DFT (r2SCAN) run on Cr3Si-type Nb3Rh finished: imaginary part of the interband dielectric function at 3 eV = 17, imaginary part of the interband dielectric function at 5 eV = 13
DFT (r2SCAN) run on Au2Ga9Sr3 (space group Immm, no. 71) finished: imaginary part of the interband dielectric function at 3 eV = 14, imaginary part of the interband dielectric function at 5 eV = 5.0
DFT (r2SCAN) run on O4PbPd2 (space group I41/a, no. 88) finished: imaginary part of the interband dielectric function at 3 eV = 6.4, imaginary part of the interband dielectric function at 5 eV = 3.9
DFT (r2SCAN) run on Ge7Mg6Ni16 (space group Fm-3m, no. 225) finished: imaginary part of the interband dielectric function at 0.5 eV = 91, imaginary part of the interband dielectric function at 0.75 eV = 74, imaginary part of the interband dielectric function at 1 eV = 39, imaginary part of the interband dielectric function at 1.25 eV = 33, imaginary part of the interband dielectric function at 1.5 eV = 26, imaginary part of the interband dielectric function at 2 eV = 14
DFT (r2SCAN) run on Al4NiRhSc2 (space group Amm2, no. 38) finished: imaginary part of the interband dielectric function at 3 eV = 12, imaginary part of the interband dielectric function at 5 eV = 10
DFT (r2SCAN) run on CaRh4Y3 (space group P4/mmm, no. 123) finished: imaginary part of the interband dielectric function at 0.5 eV = 44, imaginary part of the interband dielectric function at 0.75 eV = 38, imaginary part of the interband dielectric function at 1 eV = 33, imaginary part of the interband dielectric function at 1.25 eV = 19, imaginary part of the interband dielectric function at 1.5 eV = 13, imaginary part of the interband dielectric function at 2 eV = 8.5
DFT (r2SCAN) run on Ba2Ga3Pd4Si (space group P-4m2, no. 115) finished: imaginary part of the interband dielectric function at 0.5 eV = 83, imaginary part of the interband dielectric function at 0.75 eV = 53, imaginary part of the interband dielectric function at 1 eV = 43, imaginary part of the interband dielectric function at 1.25 eV = 30, imaginary part of the interband dielectric function at 1.5 eV = 21, imaginary part of the interband dielectric function at 2 eV = 11
DFT (r2SCAN) run on Hf6InZr (space group Amm2, no. 38) finished: imaginary part of the interband dielectric function at 0.5 eV = 80, imaginary part of the interband dielectric function at 0.75 eV = 60, imaginary part of the interband dielectric function at 1 eV = 51, imaginary part of the interband dielectric function at 1.25 eV = 38, imaginary part of the interband dielectric function at 1.5 eV = 26, imaginary part of the interband dielectric function at 2 eV = 24
DFT (r2SCAN) run on Sc2NiAl3 (space group P63/mmc) finished: imaginary part of the interband dielectric function at 3 eV = 14, imaginary part of the interband dielectric function at 5 eV = 11
DFT (r2SCAN) run on AuS8Ti4 (space group F-43m, no. 216) finished: imaginary part of the interband dielectric function at 3 eV = 5.8, imaginary part of the interband dielectric function at 5 eV = 10
DFT (r2SCAN) run on Co3Si4Zr2 (space group Cmce, no. 64) finished: imaginary part of the interband dielectric function at 0.5 eV = 55, imaginary part of the interband dielectric function at 0.75 eV = 37, imaginary part of the interband dielectric function at 1 eV = 34, imaginary part of the interband dielectric function at 1.25 eV = 28, imaginary part of the interband dielectric function at 1.5 eV = 23, imaginary part of the interband dielectric function at 2 eV = 15
DFT (r2SCAN) run on PdGeBi (space group C2/m) finished: imaginary part of the interband dielectric function at 3 eV = 13, imaginary part of the interband dielectric function at 5 eV = 7.4